Calculated properties

We ran r²SCAN+rVV10 on one Ir atom on free-standing monolayer 1H-WS2 with two neighbouring S vacancies in the upper face (where it lands from below) (remark: this method missed its lab check) and found that its out-of-plane position relative to the sheet center plane is -2.66 Å.
When one Sb atom on a free-standing trigonal-prismatic (1H) NbS2 monolayer missing one S atom from its upper face (adsorption geometry, approach from the underside) is calculated with rev-vdW-DF2 (remark: the same calculation in r2SCAN+rVV10 missed its lab check), the out-of-plane position relative to the sheet center plane is -2.24 Å.